First-principles data

rev-vdW-DF2 run on Ni(cyclo[C(CHCH3)CHCHCHCH])(EtCp) adsorbed on Ni/Si-terminated NiSi(111) precovered with 1.3 (EtCp) per nm², 1.54 nm² cell finished: shortest adsorbate-to-substrate Ni–Si bond distance = 2.21 Å, shortest adsorbate-to-substrate C–Si bond distance = 1.95 Å, longest C-C bond length in the adsorbate = 1.53 Å, d_max(Ni-C) within the adsorbate = 2.09 Å